First-principles data

Calculations on the (110) face of BaGe5 (Imma) (d_slab = 8.4 Å) with rSCAN yield a density of states N(E) averaged over approximately E_F ± 0.2 eV of 0.312 states/eV per atom.

With LDA, we obtain for a 2D sheet of TiGePTe2 (R3m) (2-layer) a density of states N(E) averaged over approximately E_F ± 0.2 eV of 0.439 states/eV per atom.

Calculations on the (010) face of Fe5Co (Cmmm) (d_slab = 12.0 Å) with GGA-PBEsol yield a density of states N(E) averaged over approximately E_F ± 0.2 eV of 0.819 states/eV per atom, a spin polarisation near the Fermi level of -2.56 % and a maximum atom-resolved spin moment of 2.594 μ_B.

Calculations on the (10-11) surface of AgAl (R-3m) (7.7 Å film) with GGA-PBE (remark: doubtful) yield a density of states N(E) averaged over approximately E_F ± 0.2 eV of 0.360 states/eV per atom.

Calculations on the (10-10) face of CoAl (R-3m) (d_slab = 4.6 Å) with GGA-PBEsol yield a density of states N(E) averaged over approximately E_F ± 0.2 eV of 0.753 states/eV per atom, a spin polarisation near the Fermi level of -21.10 % and a maximum atom-resolved spin moment of 1.336 μ_B.

Calculations on a 2D sheet of MnPSe3 (R-3) (1 monolayer) with rev-vdW-DF2 (remark: not the ground state) yield a density of states N(E) averaged over approximately E_F ± 0.2 eV of 0.412 states/eV per atom, a spin polarisation near the Fermi level of 48.90 % and a maximum atom-resolved spin moment of 4.032 μ_B.

With GGA-PBE, we obtain for a (001)-oriented slab of Ru2Al3 (approximately 7 Å thick, with Cu on the outermost Al sites) a density of states N(E) averaged over approximately E_F ± 0.2 eV of 1.117 states/eV per atom.

Calculations on the (11-20) surface of ZrTiN2 (P-6m2) (9.1 Å film) with r²SCAN yield a density of states N(E) averaged over approximately E_F ± 0.2 eV of 0.406 states/eV per atom.

Calculations on MgHg2 (I4/mmm) with PBE+D3(BJ) yield a density of states N(E) averaged over approximately E_F ± 0.2 eV of 0.273 states/eV per atom and an avg. Fermi velocity v_F of 10.49 10⁵ m/s.

Calculations on the (010) face of HfZrSi4 (Amm2) (d_slab = 5.5 Å) with GGA-PBE yield a density of states N(E) averaged over approximately E_F ± 0.2 eV of 0.772 states/eV per atom.

With GGA-PBE, we obtain for NbMo (Cmmm) a density of states N(E) averaged over approximately E_F ± 0.2 eV of 0.647 states/eV per atom and an avg. Fermi velocity v_F of 7.411 10⁵ m/s.

With LDA, we obtain for Ga3PAsSb (P3m1) a density of states N(E) averaged over approximately E_F ± 0.2 eV of 0.030 states/eV per atom, an arithmetic mean of the Voigt and Reuss shear moduli of 40.99 GPa, a Hill Young's modulus E_H of 103.0 GPa, an elastic modulus C11 of 129.3 GPa, an elastic modulus C12 of 43.46 GPa and an elastic modulus C13 of 35.14 GPa.

Calculations on the (10-10) face of Zr3CN2 (P-3m1) (d_slab = 8.5 Å) with GGA-PBE (remark: doubtful) yield a density of states N(E) averaged over approximately E_F ± 0.2 eV of 0.343 states/eV per atom.

With GGA-PBEsol, we obtain for the (010) face of CoNiGeSi (Pmn21) (d_slab = 10.5 Å) a density of states N(E) averaged over approximately E_F ± 0.2 eV of 0.680 states/eV per atom.

With GGA-PBE, we obtain for the (010) face of Hf2TiMoC4 (C2/m) (d_slab = 4.7 Å) a density of states N(E) averaged over approximately E_F ± 0.2 eV of 0.519 states/eV per atom.

Calculations on InCu2Sb (P-6m2) with GGA-PBEsol yield a density of states N(E) averaged over approximately E_F ± 0.2 eV of 0.319 states/eV per atom and an avg. Fermi velocity v_F of 9.761 10⁵ m/s.